Computed values

According to r2SCAN+rVV10, In4SbTe3 [I4/mmm] has a modulus of elasticity in shear of 23 GPa and an elastic modulus of 61 GPa.